Calculated properties

hydrogen-passivated silicon (110) surface outside the reaction site, reaction NH3(g) → NH2* + H* (dissociative adsorption) at two top atoms that surface each other across a trough (bare Si and bare Si), 1.25 nm² slab cell by ωB97M-V//r2SCAN+rVV10 (remark: r2SCAN+rVV10 missed its lab check on barriers) → ΔE‡ (from the adsorbed state) 0.35 eV, ΔE_TS with reactants at infinite separation as reference -1.52 eV, barrier for the reverse reaction 1.35 eV
clean InN(0001)-(2×2) surface with In adatoms, reaction H2O(g) → OH* + H* (dissociative adsorption; OH goes to the In rest atom and H to the In adatom) at an adatom and the nearest rest atom (bare In and bare In), 1.30 nm² slab cell by r2SCAN+rVV10 (remark: this method missed its lab check on barriers) → ΔE‡ (from the adsorbed state) 0.94 eV, ΔE_TS with reactants at infinite separation as reference -0.12 eV, barrier for the reverse reaction 1.60 eV
otherwise H-covered 4H-SiC(000-1) with bilayer steps, reaction N2(g) → N2* (addition to dangling bonds; one N atom bonds to each site) at an atom of a step's edge and a top atom bonded to it (bare Si and bare C), 2.62 nm² cell by r2SCAN+rVV10 (remark: this method missed its lab check on barriers) → ΔE‡ (from the adsorbed state) 1.13 eV, ΔE_TS with reactants at infinite separation as reference 0.96 eV, barrier for the reverse reaction 0.11 eV, effective energy barrier (largest climb from any state to any later state on the path) 1.13 eV
hydrogen-passivated (2×1) reconstruction of the germanium (001) surface, outside the reaction site, reaction GeH3* + H* → GeH2* + H2(g) (elimination from an adsorbed fragment; the group's H leaves with the other site's H) at the two atoms of one dimer (Ge-GeH3 and Ge-H), 2.56 nm² slab cell by r2SCAN+rVV10 (remark: not checked against measurements; a lower path may exist; may be too high, as the path was followed without spin) → activation barrier 2.09 eV
fluorinated m-ZrO2(-111) with 18.0 F/nm², ligand transfer F* + HBr → Br* + HF, which hands Br to a top Zr atom (originally bonded to 5 F and 3 O), lateral cell area of 1.33 nm² by r2SCAN+rVV10 (remark: this method missed its lab check on barriers; no saddle was found; the ligand ends on another atom; the starting site has a lower form; the surface is metastable, as it has a lower form) → barrier height measured from the adsorbed state 0.71 eV
amorphous HfO2 surface with an OH density of 6.7 nm⁻², reaction C3H7Cl2Si* + H2O → C3H8Cl2OSi + H* at a full inhibitor layer of trichloro(propyl)silane (bound by Si(nPr)Cl3 + H* → SiC3H7Cl2* + HCl; 2.5 per nm²), lateral cell area: 1.19 nm² by rev-vdW-DF2//r2SCAN+rVV10 (remark: r2SCAN+rVV10 missed its lab check on layers' densities and losses; a higher saddle may lie on the way; a lower path may exist; one patch of a glass that a learned potential made; other bonds change too) → barrier height measured from the adsorbed state 1.48 eV, ΔE‡ relative to the separated reactants 0.84 eV
bare GaAs(110), etch step (*AsF)(*F)GaF2 → the surface without it + GaF3(g) (GaF3 leaving; once the site has reacted with 3 F2), 1.35 nm² cell by HSE06-D3(BJ)//r2SCAN+rVV10 (remark: not checked against measurements; the products lie above the transition state; the saddle covers only part of the step) → activation barrier 0.40 eV, maximum energy climb along the path through desorption, from any state to a later one 1.51 eV
non-crystalline Si3N4 with 4.3 surface NH2 and 4.3 surface NH per square nanometer, reaction N-H* + hexyne → N-(hexyne·H)* (hexyne = 3-hexyne), lateral cell area: 1.16 nm² by optB88-vdW//r2SCAN+rVV10 (remark: r2SCAN+rVV10 missed its lab check on barriers; its edge-sharing tetrahedra may be unusually reactive; one patch of a glass that a learned potential made; the slab has a lower form) → barrier height measured from the adsorbed state 1.88 eV, ΔE‡ relative to the separated reactants 0.99 eV
amorphous Al2O3 surface with an OH density of 7.2 nm⁻², etch step *Al + *OH + HF(g) + H2O(g) → *Al-F + H2O(g) + H2O(g) (HF turning OH into H2O, with H2O as the proton's relay), lateral cell area of 1.11 nm² by ωB97M-V//r2SCAN+rVV10 (remark: not checked against measurements; a lower path may exist; one patch of a glass that a learned potential made; the surface is metastable, as it has a lower form) → barrier height measured from the adsorbed state 0.44 eV, saddle-point energy relative to the separated reactants -0.99 eV, reverse reaction barrier with the products still adsorbed 0.45 eV
α-cristobalite SiO2(101) with 4.9 Q3 silanols per nm², etch step (*NH)2(*O)SiF + HF(g) → (*NH)(*O)SiF2···*NH2 (HF adding across the Si-N back bond; NH in place of two of the site's O neighbours), lateral cell area of 1.63 nm² by ωB97M-V//r2SCAN+rVV10 with a CCSD(T) cluster correction (remark: r2SCAN+rVV10 missed its lab check on barriers; a lower path may exist) → barrier height measured from the adsorbed state 0.99 eV, saddle-point energy relative to the separated reactants 0.58 eV, reverse activation barrier, E_a,rev 0.83 eV
amorphous WO3 with 4.1 OH per nm² (a model of tungsten's native oxide), reaction RuCp2 → C10H9Ru* + H* (by C-H scission; RuCp2 = bis(cyclopentadienyl)ruthenium), 1.46 nm² cell by optB88-vdW//r2SCAN+rVV10 (remark: r2SCAN+rVV10 missed its lab check on barriers; one patch of a glass that a learned potential made) → barrier height measured from the adsorbed state 1.64 eV, ΔE‡ relative to the separated reactants 0.51 eV
Si0.5Ge0.5(100)-(2×1), with one Cl on each dimer atom, reaction Cl* + AsH3 → AsH2* + HCl, 1.22 nm² cell by r2SCAN+rVV10 (remark: this method missed its lab check on barriers; one random arrangement of the alloy) → barrier height measured from the adsorbed state 1.00 eV, ΔE‡ relative to the separated reactants 0.84 eV